Computed values

Crystal	Symmetry	System	Theory	Remark	Result
non-crystalline Al₂O₃ with 7.2 surface OH groups per square nanometer	-	reaction O-[C4H12NSi]* + WCl5 → O-WCl4* + [C4H12NSi]Cl at a full inhibitor layer of bis(dimethylamino)dimethylsilane (bound by SiMe2(NMe2)2 + H* → SiC4H12N* + C2H7N; 1.8 per nm²), less one molecule per cell,, 1.11 nm² of surface per supercell	optB88-vdW//r2SCAN+rVV10	not checked against measurements; one patch of a glass that a learned potential made; other bonds change too; the slab has a lower form	ΔE_rxn (separated reactants → adsorbed products) -1.31 eV; net reaction energy with reactants and products at infinite separation -0.71 eV
otherwise clean Si(001)-(2×1) with one subsurface P atom directly below the reaction site	-	reaction H* + H* → H2(g) (recombinative desorption) at the two atoms of one dimer (Si-H and Si-H), slab model with a 2.36 nm² lateral cell	r2SCAN+rVV10	-	ZPE correction to Ea -0.11 eV; ΔZPE of reaction (to separated products) -0.17 eV
amorphous In-Ga-Zn-O (In:Ga:Zn = 2:1:1)	-	O atom (bonded to 2 In and 2 Zn at 2.00 to 2.18 Å), defect-free quenched configuration #5	LAK on r2SCAN geometries	such values missed their lab check; a learned potential made the glass	electric quadrupole coupling constant C_Q of the O-17 nucleus -2.53 MHz
a-InGaZnO₄ obtained at a quenching rate of 3 K ps⁻¹	-	O atom (neighbours Zn at 1.96 Å (which has 4 O), In at 2.04 Å (4 O), In at 2.13 Å (6 O), Zn at 2.15 Å (3 O); 2.62 Å from the defect) at an O vacancy (charge 0; the missing O was bonded to 1 In, 1 Ga and 2 Zn; nearest metals Zn at 1.7 Å, Ga at 1.8 Å, Zn at 2.3 Å, In at 2.4 Å and Zn at 2.9 Å)	r2SCAN	not checked against measurements; a learned potential made the glass; with the core hole its sign may differ	initial-state O 1s core-level binding energy shift relative to the O average in the defect-free film 0.57 eV; ΔEB(O 1s, initial state) with respect to the same site in the defect-free cell 1.04 eV
amorphous In-Ga-Zn-O (In:Ga:Zn = 1:1:2)	-	Zn atom (neighbours O at 2.04, 2.05, 2.17, 2.27 and 2.39 Å; H at 1.82 Å; nearest metal In at 3.10 Å; 1.82 Å from the defect) at interstitial H (charge -1; as H on metal; nearest metals Zn at 1.8 Å, In at 1.9 Å, Zn at 2.9 Å, Ga at 3.0 Å and Zn at 3.2 Å)	r2SCAN	not checked against measurements; a learned potential made the glass; usually not the lowest form at this charge; without the cell's charged background, about 0.2 eV higher per unit of positive charge; with the core hole its sign may differ	initial-state Zn 1s core-level binding energy shift relative to the Zn average in the defect-free film 0.05 eV; ΔEB(Zn 1s, initial state) with respect to the same site in the defect-free cell 0.30 eV
α-quartz SiO2	P3221	vacancy of O, net spin 0 μB at charge 0 and 1 μB at charge -1	r2SCAN	the same atoms are lower as another defect; one charge would lose its carrier to a band; from an extrapolated curve; such barriers missed their lab check, and real ones can be far lower	classical electron capture barrier at charge 0 from the configuration coordinate diagram 0.55 eV; Marcus barrier height for electron trapping at the defect with charge 0 0.54 eV
isolated neutral In–Ba atom pair	-	zero of energy at infinitely separated atoms, lowest electronic state obtained	scalar-relativistic CCSD(T)	not checked against measurements	energy relative to the separated atoms at R = 0.45 Å 4953.2 eV; energy relative to the separated atoms at R = 0.5 Å 3654.0 eV; energy relative to the separated atoms at R = 0.6 Å 2041.2 eV; energy relative to the separated atoms at R = 0.7 Å 1208.5 eV; energy relative to the separated atoms at R = 0.8 Å 765.2 eV; energy relative to the separated atoms at R = 0.9 Å 485.2 eV
bare Cu(111)	-	band of the skeletal bend at CH bonded to two C (mixed with the skeletal bend at C bonded to two C and N; the 3rd highest in wavenumber of 5 such; one mode per cell) at the reacting site after the step aniline → NHPh* + H* (aniline dissociates at a bond to H), 0.9 nm² cell	rev-vdW-DF2	such values missed their lab check in r2SCAN+rVV10; the product may have lower forms	vibrational frequency in the harmonic approximation 680 1/cm
Si(100)-(2×1), with one OH and one H on each dimer, and every OH on the same side of the row	-	C atom (in C6H10; bonded to 2 H and 2 C; one of 2 alike) of reacted 3-hexyne (inserted into a surface Si-Si bond), coverage 0.85 per nm²	r2SCAN on r2SCAN+rVV10 geometries	other products may be lower	initial-state Bader charge of C (no core hole) 0.02 e; Bader atomic charge q(C) in the core-hole final state, hole charge counted -1.07 e; adsorbate Bader electron gain in the core-hole state (overstates charge transfer) 0.26; full span of initial-state C 1s XPS shifts within the set of like atoms (highest − lowest) 0.05 eV
gas-phase ion-pair formation e⁻ + Y(OMe) → Y⁺ + OCH3⁻ + e⁻	-	-	PBE0-D3(BJ)//ωB97X-D3(BJ)	not checked against measurements; a ground state's spin is unsure	thermodynamic energy threshold E_thr at 0 K 9.81 eV
gaseous ZnEt(NHMe)	-	name: ethyl(methylamido)zinc	ωB97M-V//ωB97X-D3(BJ)	-	E(cation//cation) − E(cation//neutral) -0.22 eV
clean tungsten (110) surface	-	ordered monolayer of the carboxylic acid C12H24O2 (R-COOH → RCOO* + ½ H2, R = undecyl), 4.04 molecules per square nanometre, with 2 in the computational cell	BEEF-vdW on rev-vdW-DF2 geometries	this kind of calculation missed its lab check; such changes were mostly too negative	ΔΦ -1.85 eV
Cl-terminated (1̄11) surface of monoclinic HfO₂ with 9.2 Cl atoms per nm²	-	reaction Hf* + 4 Cl* + 2 N2H4(g) → Hf vacancy + HfCl4(N2H4)2(g) at a top Hf atom (originally bonded to 4 O and 3 Cl), periodic surface cell, 1.31 nm² in area	RPBE//r2SCAN+rVV10	not checked against measurements; includes the strain of a crowded layer; may include a rearrangement of the surface	total reaction energy per atom removed -3.64 eV
clean c-TaN(100) with a distorted structure	-	Xe atom (bonded to Ta of the surface) of reacted XeF2 (split into Xe (on Ta) and 2 × F (on Ta)), adsorbate coverage of 0.65 per nm²	r2SCAN ΔSCF on r2SCAN+rVV10 geometries	not checked against measurements; the thin slab distorts; the surface is metastable, as it has a lower form; the slab is probably too thin, so it may be 0.4 eV off; other products may be lower	ΔEB(Xe 3d5/2) relative to Xe bound to 2 F in XeF₂(g), with the adsorbate-free work function φ added to the Fermi-referenced EB -4.90 eV; initial-state contribution to ΔCEBE(Xe 3d5/2) w.r.t. Xe bonded to 2 F in an isolated XeF₂ molecule, with the work function φ of the adsorbate-free slab added -2.84 eV; relaxation contribution to the Xe 3d5/2 chemical shift relative to Xe bonded to 2 F in the free XeF₂ molecule, after addition of the adsorbate-free substrate's work function -2.06 eV
sinoite (Si₂N₂O)	-	vacancy on the N sublattice, +2 charge state, S = 1/2, symmetry close to C1	HSE06	this charge is never the stable one	sum of N atomic spin populations 0.24 electrons; sum of O atomic spin populations 0.09 electrons; sum of Si atomic spin populations 0.67 electrons
reaction Mo(N(CH3)2)2* → Mo(CH3NCH2)(N(CH3)2)* + H* on Mo(110)	-	-	r2SCAN+rVV10//rev-vdW-DF2	the same calculation in rev-vdW-DF2 missed its lab check	activation energy from the adsorbed reactant 0.84 eV
layered hexagonal (held flat) Al0.67Sc0.33N with Zn on 12.5% of the cation sites and compensating vacancies on 4.17% of the N sites	-	stress-free, one quasi-random Al26Sc16Zn6N46 cell	r2SCAN+rVV10	the same calculation in HSE06 missed its lab check	theoretical band gap Eg (counting any defect levels) 0.83 eV
bare Ru(0001) surface	-	C atom (in C2H5; bonded to 3 H and C; one of 2 alike) of reacted GaEt3 (split into C2H5Ga (on Ru) and 2 × C2H5 (on Ru)), adsorbate coverage of 0.99 per nm²	r2SCAN ΔSCF on r2SCAN+rVV10 geometries	its lab check passed, but had no case like this; other products may be lower	binding energy Eb of the carbon 1s level with respect to the Fermi energy after calibration to one experimental line 284.66 eV
zircon-type HfSiO₄	-	pair made of N substituting for O and N substituting for O, charge state 0	r2SCAN	-	Bader partial charge q on one hafnium atom lying 5.7 Å from the defect center 2.74 e
gaseous Si(CH2tBu)F3	-	name: trifluoro(neopentyl)silane	ωB97M-V//ωB97X-D3(BJ)	the ion is at best metastable	Si 3p character of the added electron's orbital in the geometry-optimised anion 40 %; Si 3s character of the added electron's orbital in the geometry-optimised anion 24 %; F 2p character of the added electron's orbital in the geometry-optimised anion 17 %; fraction of the excess-electron orbital not spanned by the occupied free-atom shells at the anion equilibrium geometry 10 %; r_rms (added-electron orbital, anion at its optimized geometry) 1.9 Å
H interstitial in an amorphous In-Zn mixed oxide (In:Zn = 5:1 by moles of metal)	-	charge -1, H coordinated to In at 1.71 Å, nearest-neighbour O of H at 2.25 Å	r2SCAN	a learned potential made the glass; this method's wavenumbers just missed their lab check	largest harmonic wavenumber of the hydrogen vibrations 1776 1/cm; net charge on H by Bader partitioning -0.31 e
gas-phase dissociative electron attachment e⁻ + HiPr-fmd → iPr-fmd⁻ + H	-	parent molecule: N,N'-diisopropylformamidine	ωB97M-V//ωB97X-D3(BJ)	not checked against measurements	thermodynamic energy threshold E_thr at 0 K 2.11 eV
gas-phase reaction [W(OEt)5]2 → 2 W(OEt)5	-	-	PBE0-D3(BJ)	not checked against measurements; a ground state's spin is unsure	dissociation enthalpy at 298 K 139.1 kJ/mol; ΔS(298 K, 1 bar) for the reaction 250 J/(mol K)
a bilayer of MoSSe (Se-Mo-S from the bottom) on WSe2 in AbA CbC stacking	-	sites lettered from the bottom, anions in capitals, strained to a common lattice	rev-vdW-DF2 with spin-orbit coupling	not checked against measurements	valence band edge Ev(K) relative to the vacuum above the top surface -5.820 eV; fraction of the VBM state localized on layer 1 from the bottom 99 %; fraction of the VBM state localized on layer 2 from the bottom 1 %; energy of the conduction band bottom at K with the top-side vacuum level set to zero -4.767 eV; contribution of layer 1 from the bottom to the conduction band minimum 0.00 %; contribution of layer 2 from the bottom to the conduction band minimum 100 %